{"compound": "Ir(CH2CHCH)(ads) → Ir(ads) + CH2CHCH(ads) on Ir(100)", "method": "rev-vdW-DF2", "d(Ir–C) at the transition state for the bond being cleaved [Å]": 2.51, "imaginary frequency of the transition state (magnitude, rigid slab) [1/cm]": 265, "q_Bader(ads) at the TS [e]": -0.29, "ZPE correction to the forward barrier [eV]": -0.03}